Computed values

monolayer NbOBr<sub>2</sub> in the NbOI<sub>2</sub> structure, at +2% strain along the halogen-bridged axis with the other axis held, in a form with no polar shift, on the polar form's lattice by r²SCAN (remark: not checked against measurements) → ΔE relative to the polar phase 45.88 meV per 8-atom cell
monolayer NbOCl<sub>2</sub> in the NbOI<sub>2</sub> structure, at -2% strain along the metal-oxygen chain axis with the other axis held, in a form with no polar shift, on the polar form's lattice by r²SCAN (remark: not checked against measurements) → ΔE relative to the polar phase 0.7 meV per 8-atom cell